{"formula": "wurtzite ZnO", "sg": "P63mc", "case": "Cu on Zn's site next to a vacancy of O, charge 0, spin 1/2, about Cs symmetry, nucleus: Zn with 3 O at 2.01 Å, 3.03 Å from the atom with the most spin, mean of 2 alike", "xc": "HSE", "remark": "this charge is never the stable one; the isotropic part lacks core polarization", "⁶⁷Zn A-tensor principal value closest to zero [MHz]": -3.15, "middle ⁶⁷Zn A-tensor principal value (ordered by magnitude) [MHz]": -3.48, "⁶⁷Zn A-tensor principal value (largest by magnitude) [MHz]": -3.73}